rhombohedral Ba2NF in R3m, No. 160 was studied in r2SCAN, where its average volume per atom equals 23 Å3/atom.